beta-gallium sesquioxide in C2/m, (Fe_Ga + Ca_Ga) complex, charge -1, spin 5/2, on the Ga site with 6 O at a mean 2.00 Å and the Ga site with 6 O at a mean 2.00 Å, about C1 symmetry, nucleus: Ca with 6 O at 2.16 to 2.31 Å, part of the defect, 3.08 Å from the atom with the most spin by HSE06 hybrid DFT (remark: the isotropic part lacks core polarization) -> isotropic hyperfine coupling constant a_iso of ⁴³Ca -0.41 MHz, anisotropic ⁴³Ca hyperfine constant b (A∥ = a + 2b) -0.17 MHz
wurtzite GaN in P63mc, B on Ga's site next to Ca on Ga's site, charge 0, spin 1/2, about Cs symmetry, nucleus: Ca with 4 N at 2.22 to 2.29 Å, part of the defect, 3.14 Å from the atom with the most spin by r2SCAN on HSE06 geometries (remark: the isotropic part lacks core polarization) -> isotropic hyperfine coupling constant a_iso of ⁴³Ca -0.12 MHz, anisotropic ⁴³Ca hyperfine constant b (A∥ = a + 2b) -0.22 MHz
wurtzite aluminium nitride in P63mc, (Li_Al + Ca_Al) complex, charge 0, spin 1/2, about C1 symmetry, nucleus: Ca with 5 N at 2.21 to 2.89 Å, part of the defect, 2.48 Å from the atom with the most spin by HSE06 hybrid DFT (remark: the isotropic part lacks core polarization) -> isotropic hyperfine coupling constant a_iso of ⁴³Ca -5.11 MHz, anisotropic ⁴³Ca hyperfine constant b (A∥ = a + 2b) -1.50 MHz